Simulation summary

WC gives a free-standing 2D crystal of zirconium pentatelluride (+1.6% in-plane biaxial strain) a work function of 4.52 eV. rSCAN gives a free-standing 2D crystal of niobium diselenide (uniaxial strain of +2.4% in the sheet plane, transverse to the shortest primitive vector, no Poisson relaxation) a work function of 5.74 eV.